FeSeS (Pmn2<sub>1</sub>, no. 31), +0.75% shear strain between [010] and [001] / DFT-r2SCAN / average nearest-neighbour interatomic distance 2.269 Å / shortest bond length from S to its first coordination sphere 2.223 Å / distance from sulfur to the furthest atom in its first coordination sphere 2.389 Å
Ta-Au compound TaAu<sub>2</sub> (I4/mmm, no. 139) / PET-OMAD-S (machine-learned potential) / V/N 16.9 Å^3/atom